Simulation summary

Within PBEsol, Rh8Ni (I4/mmm, No. 139) (remark: without LO-TO splitting) is found to have an ω_max(Γ) of 237 cm-1.

Aluminum-site cobalt in AlPS3Se (P1, No. 1) (1 out of 6) was studied in PBEsol, where its substitution energy E_sub equals 2.67 eV.

Within HSE06, CsK2OCl (P4/mbm) is found to have an E_form of -1.38 eV/atom.

Within r2SCAN, O substituting for N (site 2 of 2) in Nb4Cr4CN3 (Amm2) (1 in 6) is found to have a near-Fermi-level density of states (DOS, window half-width ≈ 0.4 eV) of 0.362 states/eV per atom.

Within r2SCAN, a Sc5Co4Ga(110) slab (P4/mmm, No. 123) (8.8 Å thick film) is found to have a work function of 3.96 eV.

Vanadium-site hafnium in K2VFCl4 (P4/mmm, No. 123) (1 out of 4) was studied in r2SCAN, where its a-axis lattice constant equals 7.264 Å, its lattice parameter c equals 3.989 Å, its mean distance between the dopant and its 2 nearest neighbours equals 2.000 Å and its relative change in volume per atom equals 2.800 %.

Within PBEsol, Sn2Ge3Se2Te3 (R3m, No. 160) is found to have a bulk modulus B of 44 GPa.

Neutral iridium on the hafnium site in HfIr2In (I4/mmm, No. 139) (32-atom supercell, referenced to the pure elements) was studied in PET-OMat-S (machine-learned potential), where its formation energy equals 3.10 eV.

Within HSE06, Na3Sr3P2Sb (P-62m) is found to have a directionally averaged hole effective mass (harmonic mean) of 0.391 m0.

A neutral calcium vacancy in Ca2PdZn3Al4 (P-4m2, No. 115) (30-atom host supercell) was studied in r2SCAN, where its average outward breathing displacement of the defect's nearest neighbours equals -0.009 Å and its maximum host-atom displacement equals 0.121 Å.

Within r2SCAN, the (001) surface of Mg5In6Ga (Immm) (20.2 Å film) is found to have a work function of 3.98 eV.

Ta2Mo (P4/mmm, No. 123) was studied in optB88-vdW, where its near-Fermi-level density of states (DOS, window half-width ≈ 0.4 eV) equals 0.954 states/eV per atom.

Within PBEsol, nitrogen-site carbon (next to 2 Ti and 4 Zr) in HfZr4TiN6 (Pm, No. 6) (1 out of 12) is found to have a near-Fermi-level density of states (DOS, window half-width ≈ 0.4 eV) of 0.328 states/eV per atom.

A neutral nickel vacancy in Y2PtNiC (P4/mmm, No. 123) (30-atom supercell, referenced to the pure elements) was studied in HSE06 (remark: doubtful: it includes the strain energy of another functional's geometry), where its formation energy equals 3.23 eV.

Within MACE-MPA-0 (machine-learned potential), Co2NiCu (I-4m2, No. 119) is found to have a G_VRH of 93.38 GPa, a Hill-averaged Young's modulus of 239.9 GPa, a single-crystal elastic constant C11 of 265.4 GPa, a single-crystal elastic constant C12 of 136.9 GPa, a single-crystal elastic constant C13 of 151.1 GPa and a single-crystal elastic constant C33 of 260.3 GPa.

The (001) surface of CsLiCl2 (P4/nmm) (9.4 Å film) was studied in MS2, where its electron affinity equals 0.69 eV.